1. polar orthorhombic (Pca21) HfO2 with Y on 6.25% of the cation sites and V on 6.25% of the cation sites, 0 GPa, Hf28Y2V2O64 quasirandom supercell, single configuration, single domain, 1-axis on the long axis, 3-axis on the polarization vector as defined from cubic fluorite: DFT-HSE06 (remark: not checked against measurements) C44 72 GPa, C55 47 GPa, C66 86 GPa
2. Pca2₁ ZrO2 with 3.12% V on cation sites and 1.56% N on anion sites, 0 GPa, Zr31VO63N quasirandom supercell, single configuration, single domain, 1-axis on the long axis, 3-axis on the polarization vector as defined from cubic fluorite: r²SCAN+rVV10 (remark: not checked against measurements) C44 84 GPa, C55 81 GPa, C66 119 GPa
3. polar orthorhombic (Pca21) ZrO2 with La on 3.12% of the cation sites and V on 3.12% of the cation sites, 0 GPa, Zr30LaVO64 quasirandom supercell, single configuration, single domain, 1-axis on the long axis, 3-axis on the polarization vector as defined from cubic fluorite: DFT-HSE06 (remark: not checked against measurements) C44 79 GPa, C55 57 GPa, C66 97 GPa
4. polar orthorhombic (Pca21) Hf0.75Zr0.25O2 with Al on 6.25% of the cation sites and compensating vacancies on 1.56% of the O sites, 0 GPa, Hf23Zr7Al2O63 quasirandom supercell, single configuration, single domain, 1-axis on the long axis, 3-axis on the polarization vector as defined from cubic fluorite: DFT-r2SCAN (remark: not checked against measurements) C44 75 GPa, C55 60 GPa, C66 99 GPa
5. polar orthorhombic (Pca21) HfO2 with Sc on 12.5% of the cation sites and W on 6.25% of the cation sites, 0 GPa, Hf26Sc4W2O64 quasirandom supercell, single configuration, single domain, 1-axis on the long axis, 3-axis on the polarization vector as defined from cubic fluorite: DFT-PBEsol (remark: not checked against measurements) C44 85 GPa, C55 80 GPa, C66 119 GPa
6. polar orthorhombic (Pca21) Hf0.5Zr0.5O2 with Mg on 6.25% of the cation sites and Nb on 12.5% of the cation sites, stress-free, one quasi-random Hf13Zr13Nb4Mg2O64 cell, single domain, axis 1 the long one and 3 along the polarization as counted from fluorite: DFT-PBEsol (remark: not checked against measurements) C44 79 GPa, C55 79 GPa, C66 116 GPa
7. polar orthorhombic (Pca21) Hf0.75Zr0.25O2 with Sc on 12.5% of the cation sites and compensating vacancies on 3.12% of the O sites, stress-free, one quasi-random Hf21Zr7Sc4O62 cell, single domain, axis 1 the long one and 3 along the polarization as counted from fluorite: r²SCAN+rVV10 (remark: not checked against measurements) C44 71 GPa, C55 62 GPa, C66 95 GPa
8. polar orthorhombic (Pca21) Hf0.5Zr0.5O2 with Al on 12.5% of the cation sites and Mo on 6.25% of the cation sites, 0 GPa, Hf13Zr13Al4Mo2O64 quasirandom supercell, single configuration, single domain, 1-axis on the long axis, 3-axis on the polarization vector as defined from cubic fluorite: DFT-PBEsol (remark: not checked against measurements) C44 63 GPa, C55 42 GPa, C66 85 GPa
9. polar orthorhombic (Pca21) Hf0.25Zr0.75O2 with Sc on 12.5% of the cation sites and compensating vacancies on 3.12% of the O sites, 0 GPa, Zr21Hf7Sc4O62 quasirandom supercell, single configuration, single domain, 1-axis on the long axis, 3-axis on the polarization vector as defined from cubic fluorite: DFT-PBEsol (remark: not checked against measurements) C44 60 GPa, C55 53 GPa, C66 82 GPa
10. polar orthorhombic (Pca21) HfO2 with La on 6.25% of the cation sites and V on 6.25% of the cation sites, 0 GPa, Hf28La2V2O64 quasirandom supercell, single configuration, single domain, 1-axis on the long axis, 3-axis on the polarization vector as defined from cubic fluorite: DFT (LDA) (remark: not checked against measurements) C44 74 GPa, C55 67 GPa, C66 96 GPa
11. carbon-doped polar orthorhombic Hf0.5Zr0.5O2 (space group Pca2_1), C on 3.12% of anion sites, compensating V_O on 3.12% of O sites, 0 GPa, Hf16Zr16C2O60 quasirandom supercell, single configuration, single domain, 1-axis on the long axis, 3-axis on the polarization vector as defined from cubic fluorite: DFT (LDA) (remark: not checked against measurements) C44 75 GPa, C55 80 GPa, C66 111 GPa
12. polar orthorhombic (Pca21) Hf0.5Zr0.5O2 with Sc on 9.38% of the cation sites and P on 9.38% of the cation sites, stress-free, one quasi-random Hf13Zr13Sc3P3O64 cell, single domain, axis 1 the long one and 3 along the polarization as counted from fluorite: DFT-r2SCAN (remark: not checked against measurements) C44 68 GPa, C55 48 GPa, C66 74 GPa
13. polar orthorhombic (Pca21) HfO2 with Ba on 6.25% of the cation sites and Nb on 12.5% of the cation sites, 0 GPa, Hf26Nb4Ba2O64 quasirandom supercell, single configuration, single domain, 1-axis on the long axis, 3-axis on the polarization vector as defined from cubic fluorite: DFT-PBEsol (remark: not checked against measurements) C44 83 GPa, C55 75 GPa, C66 105 GPa
14. polar orthorhombic (Pca21) Hf0.5Zr0.5O2 with Sr on 6.25% of the cation sites and compensating vacancies on 3.12% of the O sites, one Hf15Zr15Sr2O62 quasi-random supercell as a single-domain (001) film, equibiaxial strain of +2%, Voigt axes set with 1 on the long axis and 3 on the polarization vector counted from the fluorite structure: DFT-PBEsol (remark: not checked against measurements) C44 75 GPa, C55 55 GPa, C66 80 GPa
15. polar orthorhombic (Pca21) HfO2 with Y on 9.38% of the cation sites and V on 9.38% of the cation sites, stress-free, one quasi-random Hf26Y3V3O64 cell, single domain, axis 1 the long one and 3 along the polarization as counted from fluorite: DFT (LDA) (remark: not checked against measurements) C44 73 GPa, C55 45 GPa, C66 91 GPa
16. polar orthorhombic (Pca21) Hf0.5Zr0.5O2 with Ga on 6.25% of the cation sites and P on 6.25% of the cation sites, 0 GPa, Hf14Zr14Ga2P2O64 quasirandom supercell, single configuration, single domain, 1-axis on the long axis, 3-axis on the polarization vector as defined from cubic fluorite: DFT (LDA) (remark: not checked against measurements) C44 76 GPa, C55 74 GPa, C66 90 GPa